alpha-quartz SiO2 in P3_221, platinum interstitial (Pt(i)), charge -1, spin 1/2, about C1 symmetry, nucleus: O with 2 Si at 1.60 to 1.63 Å, 3.17 Å from the atom with the most spin
functional: HSE06
remark: this charge is never the stable one
smallest-magnitude principal value of the ¹⁷O hyperfine tensor: -11.4 MHz
¹⁷O principal hyperfine coupling constant (middle by magnitude): -11.5 MHz
oxygen-17 hyperfine interaction tensor eigenvalue farthest from zero: -17.9 MHz
core-polarisation term of the isotropic ¹⁷O HFCC: 1.35 MHz

indium gallium zinc oxide InGaZnO4 in P2/m, vacancy–tin defect pair (VGa–SnIn), Ga and Zn ordered in rows, charge -1, spin 1/2, on the In site with 6 O at a mean 2.19 Å, about C1 symmetry, nucleus: O with 2 Zn at 1.97 to 1.98 Å and 1 Ga at 2.14 Å, with the most spin
functional: HSE06
smallest-magnitude principal value of the ¹⁷O hyperfine tensor: 78.1 MHz
¹⁷O principal hyperfine coupling constant (middle by magnitude): 78.7 MHz
oxygen-17 hyperfine interaction tensor eigenvalue farthest from zero: -308 MHz
core-polarisation term of the isotropic ¹⁷O HFCC: 110 MHz

monoclinic HfO2, yttrium atom occupying a hafnium lattice site (YHf), charge 0, spin 1/2, about C1 symmetry, nucleus: O with 3 Hf at 2.04 to 2.15 Å, 2.69 Å from the atom with the most spin
functional: HSE06
remark: a lower, rearranged state exists
smallest-magnitude principal value of the ¹⁷O hyperfine tensor: 1.64 MHz
¹⁷O principal hyperfine coupling constant (middle by magnitude): 2.04 MHz
oxygen-17 hyperfine interaction tensor eigenvalue farthest from zero: -8.48 MHz
core-polarisation term of the isotropic ¹⁷O HFCC: 2.75 MHz

corundum (Al2O3), hydrogen–nitrogen defect pair (H(i)–N(O)), charge -1, spin 1/2, about C1 symmetry, nucleus: O with 4 Al at 1.86 to 1.97 Å and 1 H at 2.02 Å, 2.02 Å from the atom with the most spin
functional: HSE06
remark: this charge is never the stable one
smallest-magnitude principal value of the ¹⁷O hyperfine tensor: -32.1 MHz
¹⁷O principal hyperfine coupling constant (middle by magnitude): -32.2 MHz
oxygen-17 hyperfine interaction tensor eigenvalue farthest from zero: -60.2 MHz
core-polarisation term of the isotropic ¹⁷O HFCC: 6.87 MHz

wurtzite ZnO in P63mc, Cu on Zn's site next to N on O's site, charge +2, spin 1, about Cs symmetry, nucleus: O with 1 Cu at 1.85 Å and 3 Zn at 1.96 to 2.00 Å, 2.99 Å from the atom with the most spin, mean of 2 alike
functional: HSE06
smallest-magnitude principal value of the ¹⁷O hyperfine tensor: -4.45 MHz
¹⁷O principal hyperfine coupling constant (middle by magnitude): -4.62 MHz
oxygen-17 hyperfine interaction tensor eigenvalue farthest from zero: -24.6 MHz
core-polarisation term of the isotropic ¹⁷O HFCC: 5.18 MHz

hafnium zirconium oxide HfZrO4 in Pc, oxygen–hafnium divacancy (VO–VHf), polar orthorhombic phase, Hf and Zr in alternate (001) planes, charge -3, spin 1/2, on the O site with 2 Hf and 1 Zr at a mean 2.11 Å, about C1 symmetry, nucleus: O with 2 Hf at 2.11 to 2.24 Å and 2 Zr at 2.13 to 2.28 Å, 2.28 Å from the atom with the most spin
functional: HSE06
smallest-magnitude principal value of the ¹⁷O hyperfine tensor: -15.0 MHz
¹⁷O principal hyperfine coupling constant (middle by magnitude): -15.1 MHz
oxygen-17 hyperfine interaction tensor eigenvalue farthest from zero: -19.8 MHz
core-polarisation term of the isotropic ¹⁷O HFCC: 0.80 MHz